## wurtzite aluminium nitride [P6_3mc, no. 186], complex formed by calcium replacing aluminum and carbon replacing nitrogen, charge -1, spin 1/2, about C3v symmetry, nucleus: N with 3 Al at 1.82 to 1.84 Å and 1 Ca at 2.19 Å, 3.59 Å from the atom with the most spin, mean of 3 alike
DFT-HSE06 results
nitrogen-14 hyperfine interaction tensor eigenvalue closest to zero: 0.13 MHz
¹⁴N principal hyperfine coupling constant (middle by magnitude): 0.15 MHz
¹⁴N hyperfine A-tensor eigenvalue with the largest absolute value: 1.06 MHz
core contribution to A_iso(¹⁴N): -0.18 MHz

## h-boron nitride, magnesium replacing boron, at the measured lattice, charge 0, spin 1/2, about C1 symmetry, nucleus: N with 2 B at 1.39 to 1.41 Å and 1 Mg at 1.93 Å, 2.72 Å from the atom with the most spin
DFT-HSE06 results
nitrogen-14 hyperfine interaction tensor eigenvalue closest to zero: 15.8 MHz
¹⁴N principal hyperfine coupling constant (middle by magnitude): 16.6 MHz
¹⁴N hyperfine A-tensor eigenvalue with the largest absolute value: 45.5 MHz
core contribution to A_iso(¹⁴N): -9.44 MHz

## wurtzite GaN [P63mc], Fe on Ga's site next to Sc on Ga's site, charge +1, spin 2, about C1 symmetry, nucleus: N with 1 Fe at 1.94 Å and 3 Ga at 1.96 to 1.97 Å, 1.94 Å from the atom with the most spin, mean of 2 alike
DFT-HSE06 results
nitrogen-14 hyperfine interaction tensor eigenvalue closest to zero: 4.82 MHz
¹⁴N principal hyperfine coupling constant (middle by magnitude): 6.17 MHz
¹⁴N hyperfine A-tensor eigenvalue with the largest absolute value: 10.3 MHz
core contribution to A_iso(¹⁴N): -1.85 MHz